Simulation summary

optB88-vdW run on SnGeSeTe (Pmn21, no. 31), +2% uniaxial strain along [001], other dimensions held finished: E_strain = 1.128 meV per atom, σ (uniaxial, tension positive) = 0.579 GPa
PET-OMat-S (machine-learned potential) run on TiMoC (P3m1, no. 156), +2.4% biaxial strain in the (10-10) plane (remark: doubtful: the cells may differ in a second way, such as a distortion that only some of them made, so their differences needn't come from the stated change) finished: E_strain = 15.26 meV per atom, average of the two in-plane principal stresses (tension taken as positive) = 8.315 GPa
DFT-PBEsol run on Al2PAs (R3m), -1.5% uniaxial strain along [1-100] finished: E_strain = 1.763 meV per atom, σ (uniaxial, tension positive) = -1.698 GPa
PET-MAD-S 1.6+D3(BJ) (machine-learned potential) run on Ga4SeS3 (P3m1, no. 156), +1.5% biaxial strain in the (0001) plane finished: E_strain = 4.337 meV per atom, average of the two in-plane principal stresses (tension taken as positive) = 2.011 GPa
DFT-PBEsol run on Cr3Ru3P2 (Pm, no. 6), +2% biaxial strain in the (010) plane, other dimensions held (remark: doubtful) finished: E_strain = 18.16 meV per atom
DFT-PBE run on In2AlAs2Sb (Imm2, no. 44), -2.4% biaxial strain in the (010) plane finished: E_strain = 10.86 meV per atom, average of the two in-plane principal stresses (tension taken as positive) = -2.461 GPa
MACE-MPA-0 (machine-learned potential) run on WMo4 (Fmmm, no. 69), -1% biaxial strain in the (001) plane finished: E_strain = 4.839 meV per atom, average of the two in-plane principal stresses (tension taken as positive) = -5.037 GPa
DFT-PBE run on wurtzite BeSe (P63mc), +1.5% biaxial strain in the (0001) plane finished: E_strain = 7.326 meV per atom, average of the two in-plane principal stresses (tension taken as positive) = 4.330 GPa